We ran r2SCAN on YNiPt2 (P63/mmc) and found that its ΔHf is -0.77 eV/atom.
We ran r²SCAN+rVV10 on RbTm5S8 (C2/m) and found that its ΔHf is -2.34 eV/atom.
When ScTi5C4N2 (P-3m1) is calculated with r2SCAN, the ΔHf is -1.34 eV/atom.
We ran r2SCAN on AgMgGe22O46 (P-1) and found that its ΔHf is -1.75 eV/atom.
We ran r2SCAN on ZnScZr2N2 (P63/mmc) and found that its ΔHf is -1.40 eV/atom.
When KGaTe2 (I-42d) is calculated with r²SCAN+rVV10, the ΔHf is -0.79 eV/atom.
We ran r2SCAN on Ba13Ta16O48 (Fm-3m) and found that its ΔHf is -3.20 eV/atom.
We ran r2SCAN on Si4BC4P (R3m) and found that its ΔHf is -0.27 eV/atom.
When Rb2Zr3Pd9P7 (P-6) is calculated with r²SCAN+rVV10, the ΔHf is -0.78 eV/atom.
When Sn13Ge4 (Fd-3m) is calculated with r2SCAN, the ΔHf is 0.06 eV/atom.
We ran r²SCAN+D4 on Al2GeSiTe2 (P-3m1) and found that its ΔHf is -0.31 eV/atom.
We ran r2SCAN on Na12V4O15(O2) (P1) and found that its ΔHf is -2.24 eV/atom.
We ran r²SCAN+rVV10 on Hf2Pt2SnGe (P-4m2) and found that its ΔHf is -1.05 eV/atom.
We ran r²SCAN+D4 on CuHf2Ge2Se6 (Pmn21) and found that its ΔHf is -0.80 eV/atom.
When Cd6AuScZrTi7O24 (R3) is calculated with r2SCAN, the ΔHf is -2.62 eV/atom.
We ran r²SCAN0 on Cs15Ca16AuI16Br32 (Cm) and found that its ΔHf is -2.14 eV/atom.